Simulation summary

Task: estimate the AM05 result for Al3 Cu1 La1 in I4mm.
Answer: cell volume per atom 19.2 Å³ per atom

Q: What does DFT-PBEsol give for a free-standing 2D crystal of Cl4 Hg1 Sn1?
A: The CBM depth below vacuum is 5.08 eV.